{"formula": "gaseous Mo(EtCp)2", "xc": "r2SCAN-D4//ωB97X-D3(BJ)", "remark": "the singlet is spin-contaminated, so the true gap may be twice this", "energy of the singlet relative to the triplet [kJ/mol]": 33.1}
{"formula": "gaseous MoBrCl3", "xc": "ωB97M-V//ωB97X-D3(BJ)", "remark": "the singlet is spin-contaminated, so the true gap may be twice this", "energy of the singlet relative to the triplet [kJ/mol]": 33.8}
{"formula": "gaseous Pt(CH3O)2F4", "xc": "ωB97M-V//ωB97X-D3(BJ)", "remark": "the singlet is spin-contaminated, so the true gap may be twice this; strong spin-orbit coupling is left out", "energy of the singlet relative to the triplet [kJ/mol]": 0.5}
{"formula": "gaseous Ni(EtCp)(CH3)", "xc": "r2SCAN-D4//ωB97X-D3(BJ)", "remark": "the singlet is spin-contaminated, so the true gap may be twice this", "energy of the singlet relative to the triplet [kJ/mol]": 27.5}